Calculated properties

* methylated amorphous SiO2 with 2.8 Si-CH3/nm² and 1.4 OH/nm² (model of SiOCH), AlCl3 adsorbed, supercell area of 1.45 nm²: ωB97M-V//r²SCAN+rVV10 (remark: not checked against measurements; one patch of a glass that a learned potential made; the slab may have a lower form) E_ads of the molecule (negative = bound) -1.46 eV